PBEsol gives a neutral vacancy on the boron sublattice (V_B) in AlB2-type TiB2 (calculated in a cell of 24 atoms) a DOS near E_F (about ±0.4 eV) of 0.271 states/eV per atom.

optB88-vdW predicts that BaIrAgIn2 (No. 107) has a DOS near E_F (about ±0.4 eV) of 0.597 states/eV per atom.

vdW-DF2 gives Ba2CaPbNb4O12 (No. 139) a DOS near E_F (about ±0.4 eV) of 0.271 states/eV per atom.

PBEsol predicts that silver on the platinum site (Ag_Pt) in PtInAl (No. 119) (12.5% Ag-doped, under +3.6% (001) epitaxial strain) has a DOS near E_F (about ±0.4 eV) of 0.389 states/eV per atom.

PBE gives a neutral vacancy on the hafnium sublattice (V_Hf) in HfN (No. 194) ((0001)-oriented, in-plane biaxial strain of +1%, supercell size 36 atoms) a DOS near E_F (about ±0.4 eV) of 0.236 states/eV per atom.

LDA gives Ti5CN4 (No. 12) a DOS near E_F (about ±0.4 eV) of 0.369 states/eV per atom.

rSCAN gives Si2GeC (No. 115) a DOS near E_F (about ±0.4 eV) of 0.123 states/eV per atom.

rev-vdW-DF2 gives a neutral vacancy on the boron sublattice (V_B) (site 3 of 3) in MoB2 (No. 194) (calculated in a cell of 48 atoms) a DOS near E_F (about ±0.4 eV) of 0.297 states/eV per atom.

r2SCAN gives Zr substituting for Ti in TiNbO4 (Pmma) (1 in 4) a DOS near E_F (about ±0.4 eV) of 0.569 states/eV per atom.

r2SCAN+D3(BJ) gives 4Ha-NbSe2 a DOS near E_F (about ±0.4 eV) of 0.721 states/eV per atom.

PBEsol gives zirconium on the hafnium site (Zr_Hf) (next to 6 C) in Hf2CN (No. 166) (-0.5% biaxial strain in the (0001) plane (cubic {111}), 25% Zr substitution) a DOS near E_F (about ±0.4 eV) of 0.241 states/eV per atom.

PBE predicts that TaNb3AsP3 (No. 8) has a DOS near E_F (about ±0.4 eV) of 0.260 states/eV per atom and a ΔE_mix vs. Cm Nb4AsP3 and Cm Ta4AsP3 of -0.201 meV per atom.

PBEsol gives rhenium on the chromium site (Re_Cr) in CrSi2 (No. 139) (1 in every 9 substituted) a DOS near E_F (about ±0.4 eV) of 0.166 states/eV per atom.

PBE+D3(BJ) gives tin on the antimony site (Sn_Sb) (site 1 of 2) in Ga3AsSb2 (No. 156) (biaxial ε_∥ = +3% in (0001) ({111} in cubic indices), 1/8 substitution) a DOS near E_F (about ±0.4 eV) of 0.146 states/eV per atom.

r2SCAN predicts that CdCu2 (No. 141) has a DOS near E_F (about ±0.4 eV) of 0.338 states/eV per atom.

PBEsol predicts that cadmium on the gallium site (Cd_Ga) in Ti2GaAs3 (No. 187) (1 in every 4 substituted) has a DOS near E_F (about ±0.4 eV) of 0.521 states/eV per atom.

LDA predicts that chlorine on the oxygen site (Cl_O) in spinel LiTi2O4 (Cl doping level: 12.5%) has a DOS near E_F (about ±0.4 eV) of 0.549 states/eV per atom.

r2SCAN predicts that Ga substituting for Al (10-fold site) in CaCoAuAl9 (P-6m2) (1 in 18) has a DOS near E_F (about ±0.4 eV) of 0.328 states/eV per atom.

PBE gives Fe3InC (No. 221) a DOS near E_F (about ±0.4 eV) of 0.964 states/eV per atom, a DOS spin polarization near E_F of -35.11 % and a maximum spin magnetic moment on a single atom of 1.155 μB.

r2SCAN predicts that cobalt on the nickel site (Co_Ni) in TiNiSi2 (No. 47) (1 in every 8 substituted) has a DOS near E_F (about ±0.4 eV) of 0.495 states/eV per atom.

PBE predicts that aluminum on the boron site (Al_B) in LaB6 (No. 221) (Al doping level: 8.33%) has a DOS near E_F (about ±0.4 eV) of 0.134 states/eV per atom.

r2SCAN predicts that a neutral vacancy on the cobalt sublattice (V_Co) in Ti3Co3Ge2Si (No. 143) (calculated in a cell of 27 atoms) has a DOS near E_F (about ±0.4 eV) of 0.651 states/eV per atom.

vdW-DF-C09 gives Hf3CN2 (No. 164) a DOS near E_F (about ±0.4 eV) of 0.277 states/eV per atom.

PBEsol gives MgZnBiSbN4 (No. 119) a DOS near E_F (about ±0.4 eV) of 0.177 states/eV per atom.

PBE predicts that boron on the carbon site (B_C) in NbC (No. 139) (+1.6% biaxial strain in the (001) plane, 1/16 doping) has a DOS near E_F (about ±0.4 eV) of 0.387 states/eV per atom.

PBEsol gives indium on the tin site (In_Sn) in a sheet of SnTiSe4 (In doping level: 25%) a DOS near E_F (about ±0.4 eV) of 0.334 states/eV per atom.

RPBE gives Se (No. 55) (remark: doubtful) a DOS near E_F (about ±0.4 eV) of 0.421 states/eV per atom.

PBE gives rutile WO2 (remark: doubtful) a DOS near E_F (about ±0.4 eV) of 0.308 states/eV per atom.

r2SCAN gives antimony on the selenium site (Sb_Se) (site 2 of 3) in MnFe5Se6 (No. 164) (1 in every 18 substituted) a DOS near E_F (about ±0.4 eV) of 0.713 states/eV per atom, a DOS spin polarization near E_F of -23.86 %, a total magnetization of the cell of 36.53 μB and a maximum spin magnetic moment on a single atom of 3.702 μB.

PW91 gives Si4C3Ge (No. 6) a DOS near E_F (about ±0.4 eV) of 0.126 states/eV per atom.

PBEsol gives Hf3VN4 (No. 65) a DOS near E_F (about ±0.4 eV) of 0.376 states/eV per atom, a DOS spin polarization near E_F of 2.23 % and a maximum spin magnetic moment on a single atom of 0.922 μB.

r2SCAN predicts that MoN (P63/mmc) has a DOS near E_F (about ±0.4 eV) of 0.406 states/eV per atom.